- α-germanium monoselenide, interstitial hydrogen (H_i): hybrid DFT (HSE06) r_min(H–Ge), charge state q = +1 1.52 Å, r_min(H–Ge), charge state q = -1 1.76 Å
- alpha-GeTe (space group R3m), H on Te's site: hybrid DFT (HSE06) r_min(H–Ge), charge state q = +1 1.62 Å, off-center distance of the H dopant, charge state +1 1.13 Å, r_min(H–Ge), charge state q = -1 1.72 Å, off-center distance of the H dopant, charge state -1 1.26 Å
- alpha-germanium, interstitial hydrogen (H_i): DFT (r2SCAN) r_min(H–Ge), charge state q = +1 1.63 Å, r_min(H–Ge), charge state q = -1 1.64 Å